Formula	Space group	System	Method	Remark	Result
Hf2ZrN2	R3m	(11-20) surface, 11.2 Å film	vdW-DF-cx	-	near-Fermi-level density of states (DOS, window half-width ≈ 0.2 eV) 0.615 states/eV per atom
hexagonal Mg$_4$IrPtAl$_2$	P$\bar{6}$m2, hexagonal	(11$\bar{2}$0) slab, 10.8 Å film	rev-vdW-DF2	-	near-Fermi-level density of states (DOS, window half-width ≈ 0.2 eV) 0.524 states/eV per atom
tetragonal In$_{10}$Sn$_4$Bi	I4/m, tetragonal	(100) slab, 11.2 Å film	r2SCAN	doubtful	near-Fermi-level density of states (DOS, window half-width ≈ 0.2 eV) 0.305 states/eV per atom
CoFe	-	(110) surface slab, about 8 Å thick, with Ru for the outermost Fe	PBEsol	-	near-Fermi-level density of states (DOS, window half-width ≈ 0.2 eV) 0.980 states/eV per atom; spin polarization near the Fermi level -32.27 %; max. atomic spin moment m$_s$ 2.774 μ_B
tetragonal Ta$_4$Mo	I4/m, tetragonal	(100) slab, 7.3 Å film	PBEsol	-	near-Fermi-level density of states (DOS, window half-width ≈ 0.2 eV) 0.990 states/eV per atom
monoclinic V$_2$Se$_3$	Cm, monoclinic	(010) slab, 15.5 Å film	PBEsol	-	near-Fermi-level density of states (DOS, window half-width ≈ 0.2 eV) 0.512 states/eV per atom; spin polarization near the Fermi level -3.77 %; max. atomic spin moment m$_s$ 0.910 μ_B
cubic MgScNiCu	F$\bar{4}$3m, cubic	(110) slab, 4.4 Å film	TASK	-	near-Fermi-level density of states (DOS, window half-width ≈ 0.2 eV) 0.797 states/eV per atom
trigonal PdAuNiSn$_2$	P3m1, trigonal	-	PBEsol	-	near-Fermi-level density of states (DOS, window half-width ≈ 0.2 eV) 0.386 states/eV per atom
cubic YbGa	Pm$\bar{3}$m, cubic	(110) slab, 12.4 Å film	r2SCAN	doubtful: two programs disagree under PBEsol	near-Fermi-level density of states (DOS, window half-width ≈ 0.2 eV) 0.388 states/eV per atom
BaLaAl2Ge2	P-3m1	-	r2SCAN+SOC	-	near-Fermi-level density of states (DOS, window half-width ≈ 0.2 eV) 0.401 states/eV per atom
NbNiGe	Pnma	(010) surface, 3.7 Å film	r2SCAN	-	near-Fermi-level density of states (DOS, window half-width ≈ 0.2 eV) 0.972 states/eV per atom
tetragonal TaAuAg	P4/nmm, tetragonal	(110) slab, 4.0 Å film	PBEsol	-	near-Fermi-level density of states (DOS, window half-width ≈ 0.2 eV) 0.639 states/eV per atom
ScNbC2	P63/mmc	(11-20) surface, 6.4 Å film	BLYP	-	near-Fermi-level density of states (DOS, window half-width ≈ 0.2 eV) 0.333 states/eV per atom
rhombohedral Cu$_3$Si$_2$	R$\bar{3}$m, rhombohedral	-	r2SCAN+D4	-	near-Fermi-level density of states (DOS, window half-width ≈ 0.2 eV) 0.233 states/eV per atom
tetragonal Ir$_3$Rh$_5$	P4/mmm, tetragonal	(110) slab, 7.6 Å film	r2SCAN	-	near-Fermi-level density of states (DOS, window half-width ≈ 0.2 eV) 1.705 states/eV per atom
V5MoFe4	P4/mmm	-	r2SCAN	doubtful	near-Fermi-level density of states (DOS, window half-width ≈ 0.2 eV) 0.696 states/eV per atom; spin polarization near the Fermi level 18.49 %; max. atomic spin moment m$_s$ 2.624 μ_B